DFT results

hexagonal CuNaSe (P63/mmc) by r²SCAN => formation energy -0.73 eV per atom
Ba2IF3 (P4/nmm) by r²SCAN => formation energy -3.68 eV per atom
orthorhombic O6SnTa2 (Pnma) by HSE06 => formation energy -2.54 eV per atom
trigonal C6Sc6Sn2W3 (P-31m) by r²SCAN => formation energy -0.55 eV per atom